Crystal; Case; Functional; Remark; Result
COOH on Mo(110) in the presence of preadsorbed EtCp (2.3 ligands/nm²); supercell area of 1.75 nm²; rev-vdW-DF2; this method missed its lab check on clean surfaces; formation energy (against H2O(g), CH4(g) and H2(g)) 0.85 eV
interstitial H near the interface of amorphous HfO2 on amorphous In2O3; 2.3 Å into the amorphous In2O3 from interface 1, bonded to 1 O at charge +1, bonded to 2 In at charge -1, Fermi level at the VBM of amorphous In2O3, against H2 molecules; r2SCAN meta-GGA; "one site in one model; its depth differs with its charge; not checked against measurements"; formation energy (charge -1) 2.87 eV
near-interfacial V_O in an amorphous La₂O₃/HfO₂ bilayer, both layers amorphous; site in the amorphous HfO₂ film, 5.2 Å off interface 2, CN = 3 (Hf), electron chemical potential at the a-La₂O₃ VBM, with respect to O₂ molecules; HISS; "one site in one model; includes a wider rearrangement of the stack; not converged with the cell's size; a lower structure may be missing; not checked against measurements"; formation energy (charge +2) -1.66 eV
interstitial H near the Ge(110)/GeO₂ interface; 1.3 Å into the amorphous GeO2 from interface 2, bonded to 1 O at charge +1, bonded to 1 O at charge -1, Fermi level at the VBM of Ge, against H2 molecules; HSE06 hybrid DFT; "one site in one model; its rebonding leaves an atom further out short of a bond; the H stays a proton, with its electrons on the stack's own atoms; not checked against measurements"; formation energy (charge 0) 0.77 eV
Ti(CH₂)Cl₃ adsorbed on the TiSi₂ (131) facet terminated by silicon and titanium (C54 structure, a axis shortest, c axis longest); -; r2SCAN+rVV10//rev-vdW-DF2; "the same calculation in rev-vdW-DF2 missed its lab check; some starts fell apart, so it may be short-lived"; formation energy (against Ti(s), CH4(g), HCl(g) and H2(g)) -6.50 eV
substitutional Ti at the Si site near the interface between SiO₂ and the polar faces of 4H-SiC; 1.3 Å into the 4H-SiC from interface 2, the C face, (000-1), of 4H-SiC against SiO2, at a site bonded to 4 C, Fermi level at the VBM of 4H-SiC, against hcp Ti and Si; HISS; "one site in one model; a hybrid's energy for a metal is a doubtful reference; not checked against measurements"; "formation energy (charge +1) 0.75 eV; formation energy (charge 0) 1.07 eV; formation energy (charge -1) 4.20 eV"
HfCp(NH)Cl3 adsorbed on Hf/N-terminated HfN(100); -; RPBE//rev-vdW-DF2; the same calculation in rev-vdW-DF2 missed its lab check; formation energy (against Hf(s), CH4(g), HCl(g), NH3(g) and H2(g)) -1.84 eV
missing O atom near the interface of a HfO₂ film on Ge(001); 0.2 Å into the amorphous HfO2 from interface 2, the lower (001) face of Ge against HfO2, at a site bonded to 2 Ge + 1 Hf, Fermi level at the VBM of Ge, against O2 molecules; HSE06 hybrid DFT; "one site in one model; includes a wider rearrangement of the stack; a lower structure may be missing; not checked against measurements"; formation energy (charge +2) 3.16 eV
O* on Ru(10-15) precovered with 1.8 PhEt/nm²; 1.69 nm² cell, PhEt: ethylbenzene; r2SCAN+rVV10//rev-vdW-DF2; the same calculation in rev-vdW-DF2 missed its lab check on clean surfaces; formation energy (against H2O(g) and H2(g)) -0.89 eV
SiI₂CH₃/MoSi₂(110) (tetragonal phase, Mo/Si-terminated); -; optB88-vdW//rev-vdW-DF2; the same calculation in rev-vdW-DF2 missed its lab check; formation energy (against CH4(g), SiH4(g), HI(g) and H2(g)) -3.78 eV
interstitial O near the interface of HfO2/SiO2 on Si(110); 1.6 Å into the amorphous HfO2 from interface 3, the second interface of SiO2 with HfO2, bonded to 2 Hf + 1 O at charge 0, bonded to 3 Hf at charge -2, Fermi level at the VBM of Si, against O2 molecules; HSE06 hybrid DFT; "one site in one model; its depth differs with its charge; not checked against measurements"; formation energy (charge -1) 1.26 eV
atomic Al adsorbed on Al/Co-terminated CoAl(110) precovered with 7.7 Al(CH3) per nm²; supercell area of 0.91 nm²; optB88-vdW//rev-vdW-DF2; the same calculation in rev-vdW-DF2 missed its lab check on clean surfaces; "formation energy (against Al(s)) 0.23 eV; change in adsorption energy from the clean surface (positive if weaker) 0.83 eV"
CH3C(O)O adsorbed on Rh(100); -; r2SCAN+rVV10//rev-vdW-DF2; the same calculation in rev-vdW-DF2 missed its lab check; formation energy (against CH4(g), H2O(g) and H2(g)) 1.42 eV
CHC(O)CCHC adsorbed on Ir(100); -; r2SCAN+rVV10//rev-vdW-DF2; the same calculation in rev-vdW-DF2 missed its lab check; formation energy (against CH4(g), H2O(g) and H2(g)) 5.53 eV
near-interfacial H_i defect in a heterostructure of HfO₂/SiO₂ on Si₀.₅Ge₀.₅(001) epitaxially strained to Si; 1.3 Å into the amorphous SiO2 from interface 1, the upper (001) face of Si0.5Ge0.5 against SiO2, bonded to 1 Si at charge +1, bonded to 1 Si at charge -1, Fermi level at the VBM of Si0.5Ge0.5, against H2 molecules; r2SCAN meta-GGA; "one site in one model; not checked against measurements"; formation energy (charge -1) 0.51 eV
N on O's site near the interface of amorphous Al2O3 on amorphous InGaZnO4; 5.2 Å into the amorphous Al2O3 from interface 2, at a site bonded to 3 Al, Fermi level at the VBM of amorphous InGaZnO4, against N2 molecules and O2 molecules; r2SCAN meta-GGA; "one site in one model; a nearby site is lower; a lower state of another sort isn't counted; includes a wider rearrangement of the stack; not converged with the cell's size; an unsure charge correction; not checked against measurements"; formation energy (charge +4) 0.25 eV
SiH2I adsorbed on Ni-terminated δ-Ni2Si(100) (axes b < a < c) precovered with 22.9 Ni per nm²; supercell area of 1.05 nm²; r2SCAN+rVV10//rev-vdW-DF2; "the same calculation in rev-vdW-DF2 missed its lab check on clean surfaces; may include the slab's own magnetism; an adsorbed state may be short-lived"; formation energy (against SiH4(g), HI(g) and H2(g)) -3.43 eV
fluorine substituting for oxygen in amorphous gallium zinc oxide with Ga:Zn = 1:2; O site initially coordinated by four Zn (1.95, 1.97, 2.00, 2.02 Å), Fermi level at the CBM, chemical potentials from ½F₂ and ½O₂; HSE06 (relaxed in HSE06); "a learned potential made the glass; not checked against measurements; one site in one model; includes a lasting rearrangement of the glass"; formation energy (charge +1) -1.21 eV
interstitial H near the interface of Al2O3 on 4H-SiC(0001); 0.4 Å into the amorphous Al2O3 from interface 2, the C face, (000-1), of 4H-SiC against Al2O3, bonded to 1 C at charge +1, bonded to 1 C at charge -1, Fermi level at the VBM of 4H-SiC, against H2 molecules; r2SCAN meta-GGA; "one site in one model; not checked against measurements"; formation energy (charge +1) -0.92 eV
interstitial H near the interface of orthorhombic Hf0.5Zr0.5O2(100) on amorphous Al2O3; 0.9 Å into the orthorhombic Hf0.5Zr0.5O2 from interface 2, bonded to 1 O at charge +1, bonded to 1 Al + 1 Hf + 1 Zr at charge -1, Fermi level at the VBM of orthorhombic Hf0.5Zr0.5O2, against H2 molecules; HSE06 hybrid DFT; "one site in one model; the H stays a proton, with its electrons on the stack's own atoms; not checked against measurements"; formation energy (charge 0) 2.26 eV
cyclo[CCH₂CH₂CHCHCH₂CH₂CH]* on Al/Cu-terminated θ CuAl₂ (101); -; optB88-vdW//rev-vdW-DF2; the same calculation in rev-vdW-DF2 missed its lab check; formation energy (against CH4(g) and H2(g)) 7.54 eV
interstitial H atom near the interface of SiO₂ with GaN(1-100); 3.3 Å into the amorphous SiO2 from interface 1, bonded to 1 O at charge +1, bonded to 1 Si at charge -1, Fermi level at the VBM of GaN, against H2 molecules; HISS; "one site in one model; its depth differs with its charge; not checked against measurements"; formation energy (charge +1) -2.72 eV
N-on-O substitutional defect near the amorphous Al₂O₃/amorphous InGa₃Zn₂O₈ heterointerface; 2.5 Å into the amorphous InGa3Zn2O8 from interface 1, at a site bonded to 2 Ga + 2 Zn, Fermi level at the VBM of amorphous InGa3Zn2O8, against N2 molecules and O2 molecules; HSE06 hybrid DFT; "one site in one model; includes a wider rearrangement of the stack; not checked against measurements"; formation energy (charge +1) 2.64 eV
CH₂CHNCH(ads) on NiAl(100) with Al termination; -; rev-vdW-DF2; this method missed its lab check; formation energy (against CH4(g), NH3(g) and H2(g)) 2.50 eV